{"compound": "Mg₃Zn₅O₈", "space_group": "R3m, rhombohedral", "system": "calcium substituting for magnesium (site 3 of 3), 1 in 9", "method": "HSE06", "substitution energy [eV]": 0.2}
{"compound": "Ti6N2O", "space_group": "P-31m", "system": "neutral Ti vacancy, 27-atom cell", "method": "PBEsol", "density of states within about 0.4 eV of the Fermi level [states/eV per atom]": 0.764}